{"formula": "O-deficient site (V_O) with added S close to the a-Al2O3/a-InGaZnO4 interface", "case": "in the amorphous Al2O3, 0.4 Å away from interface 2", "xc": "hybrid DFT (HSE06)", "remark": "one site in one model; shallow levels aren't counted; includes a wider rearrangement of the stack; its depth differs with its charge", "stable charge state at the a-InGaZnO4 VBM [e]": 4, "q at E_F = E_CBM of amorphous InGaZnO4 [e]": 0.00}
{"formula": "O-deficient site (V_O) with added N close to the a-SiO2/a-InGaZnO4 interface", "case": "in the amorphous InGaZnO4, 2.2 Å away from interface 1", "xc": "HISS", "remark": "one site in one model; shallow levels aren't counted; a nearby site is lower; a lower state of another sort isn't counted; includes a wider rearrangement of the stack", "stable charge state at the a-InGaZnO4 VBM [e]": 4, "q at E_F = E_CBM of amorphous InGaZnO4 [e]": -1}